Calculated properties

* Hf6CN2 (No. 162): r²SCAN formation energy per atom -1.07 eV atom⁻¹
* BiNb5 (No. 131): r²SCAN formation energy per atom -0.05 eV atom⁻¹
* PbCaTe2 (No. 141): r²SCAN formation energy per atom -1.20 eV atom⁻¹
* TiNaF4 (No. 60): r²SCAN+U formation energy per atom -3.50 eV atom⁻¹
* Nb12O29 (C2/m): r²SCANh formation energy per atom -2.89 eV atom⁻¹
* CdPt7Sb2 (No. 139): r²SCAN formation energy per atom -0.31 eV atom⁻¹
* Mo2Tb2C3 (No. 12): r²SCAN formation energy per atom -0.45 eV atom⁻¹
* PtZnO3 (No. 161): r²SCAN formation energy per atom -0.99 eV atom⁻¹
* Fe2CoAl (F-43m): r²SCAN formation energy per atom -0.22 eV atom⁻¹
* Ga2CaSi2O8 (No. 2): r²SCAN+rVV10 formation energy per atom -2.79 eV atom⁻¹
* Hf3LiSe6 (No. 162): r²SCAN+rVV10 formation energy per atom -1.54 eV atom⁻¹
* Ba3CoO5 (P4/ncc): r²SCAN formation energy per atom -2.41 eV atom⁻¹
* In2CuPSe2 (No. 119): HSE06+D3 formation energy per atom -0.45 eV atom⁻¹
* CdHf2C (No. 63): r²SCAN formation energy per atom -0.65 eV atom⁻¹
* Sn3Te2Se (No. 62): r²SCAN+rVV10 formation energy per atom -0.33 eV atom⁻¹
* Hf4N5 (No. 87): r²SCAN formation energy per atom -1.85 eV atom⁻¹
* theta-Ni2Si (P63/mmc): r²SCAN formation energy per atom -0.47 eV atom⁻¹ [observed: Ni2Si (Pnma): formation enthalpy -140.7 kJ/mol, or -0.4861 eV/atom (298 K)]
* AlAu3Pd4 (No. 139): r²SCAN formation energy per atom -0.37 eV atom⁻¹
* PbHg3Li4 (No. 123): r²SCAN+rVV10 formation energy per atom -0.35 eV atom⁻¹
* Ba2La2Cu2Ti2O11 (P4/mmm): r²SCAN formation energy per atom -2.95 eV atom⁻¹
* SnIn2Se (No. 122): r²SCAN formation energy per atom -0.31 eV atom⁻¹
* GeSeS (No. 14): r²SCAN+D4 formation energy per atom -0.35 eV atom⁻¹
* dipotassium ditungstate (K2W2O7) (No. 14): r²SCANh formation energy per atom -2.37 eV atom⁻¹
* AlGaSe3 (No. 9): r²SCAN formation energy per atom -0.85 eV atom⁻¹